Within GGA-PBEsol, a neutral native Pd interstitial in monoclinic potassium gadolinium palladium oxide KGdPdO₃ in C2/m (relative to the pure elements, supercell of 36 atoms) is found to have a formation energy of 2.60 eV. A neutral Sb monovacancy (site 3 of 5) in orthorhombic Ga₃Al₃PSb₅ in Pmm2 (relative to the pure elements, supercell of 24 atoms) was studied in WC (remark: doubtful: it includes the strain energy of another functional's geometry), where its formation energy equals 2.60 eV. Within optB88-vdW, a neutral O interstitial defect in rhombohedral Sc₂Co₃Pt intermetallic in R3̄m (relative to the pure elements, supercell of 24 atoms) (remark: doubtful: it includes the strain energy of another functional's geometry) is found to have a formation energy of -2.41 eV. Within PET-OMAD-S (machine-learned potential), a neutral S monovacancy (site 4 of 4) in monoclinic MgCd₂S₂Se in Cm (relative to the pure elements, supercell of 36 atoms) is found to have a formation energy of 3.06 eV. Within DFT-LDA, a neutral O vacancy (next to 1 Ge) in Cd4SnGeO8 in C2/m (28-atom cell, from the pure elements) (remark: doubtful: it includes the strain energy of another functional's geometry) is found to have a formation energy of 3.07 eV. A neutral native Hf interstitial in tetragonal lanthanum hafnium rhodium germanide La₂HfRh₄Ge₃ in P4̄m2 (relative to the pure elements, supercell of 30 atoms) was studied in GGA-PBEsol, where its formation energy equals 2.94 eV. A neutral As monovacancy (site 3 of 4) in orthorhombic ordered GaAs₀.₆₂₅Sb₀.₃₇₅ in Pmm2 (relative to the pure elements, supercell of 32 atoms) was studied in AM05 (remark: doubtful: it includes the strain energy of another functional's geometry), where its formation energy equals 3.19 eV. A neutral Se-on-Mo antisite (next to 1 S and 5 Se) in monoclinic W₂Mo₃S₅Se₅ in Cm (relative to the pure elements, supercell of 30 atoms) was studied in rMS-RPBEl (remark: doubtful: it includes the strain energy of another functional's geometry), where its formation energy equals 5.69 eV. A neutral native Sn interstitial in tetragonal ordered Sn₀.₁₂₅Ge₀.₂₅Si₀.₆₂₅ in P4̄2m (relative to the pure elements, supercell of 32 atoms) was studied in r²SCAN (remark: doubtful: a label or description may not fit the structure that was computed), where its formation energy equals 4.45 eV. Within HSE, a neutral Se-on-Pb antisite (site 2 of 2) in MgPb2Sn2Se5 in Imm2 (30-atom cell, from the pure elements) (remark: doubtful: it includes the strain energy of another functional's geometry) is found to have a formation energy of 2.00 eV. Within GGA-PBEsol, a neutral Mg-on-Sc antisite (site 1 of 2) in rhombohedral magnesium scandium oxide Mg₃Sc₆O in R3̄m (relative to the pure elements, supercell of 40 atoms) is found to have a formation energy of 0.50 eV. Within SCAN, a neutral Au-on-Pd antisite (site 2 of 3) in Pd5AuAl6 in P2/m (24-atom cell, from the pure elements) (remark: doubtful: it includes the strain energy of another functional's geometry) is found to have a formation energy of 0.88 eV.